DFT results

* L10-ordered MnGa, (201) slab: r2SCAN meta-GGA specific surface energy 1.39 J m⁻²
* trigonal Mg<sub>2</sub>ZnAs<sub>2</sub> [P3m1, no. 156], (10-12) slab: r2SCAN meta-GGA specific surface energy 0.62 J m⁻²
* α-spodumene (LiAlSi<sub>2</sub>O<sub>6</sub>), (110) slab: r2SCAN meta-GGA specific surface energy 0.95 J m⁻²
* orthorhombic Ir<sub>2</sub>ZrSi [Pnma, no. 62], (210) slab: r2SCAN meta-GGA specific surface energy 2.19 J m⁻²
* orthorhombic Ti<sub>3</sub>N<sub>2</sub> [Immm, no. 71], (150) slab: r2SCAN meta-GGA specific surface energy 2.14 J m⁻²
* CuGaTeS [Cc], (010) surface: r2SCAN+rVV10 specific surface energy 0.53 J m⁻²
* rhombohedral SrSb<sub>3</sub>O<sub>6</sub> [R-3, no. 148], (10-11) slab: DFT (PBEsol) (remark: perhaps lowered by a distortion) specific surface energy 0.25 J m⁻²
* μ-Ta<sub>6</sub>Ni<sub>7</sub>, (01-12) slab: r2SCAN+rVV10 specific surface energy 3.22 J m⁻²
* Mg2ZnSeS2 [Cmc21], (010) surface: r2SCAN meta-GGA specific surface energy 0.54 J m⁻²
* zinc-blende GeC, (311) slab: r2SCAN meta-GGA (remark: may be polar) specific surface energy 2.69 J m⁻²
* monoclinic Mn<sub>2</sub>GaGe [P2<sub>1</sub>, no. 4], (110) slab: r2SCAN meta-GGA specific surface energy 1.13 J m⁻²
* orthorhombic InGaSeS<sub>2</sub> [Cmc2<sub>1</sub>, no. 36], (010) slab: r2SCAN meta-GGA specific surface energy 0.03 J m⁻²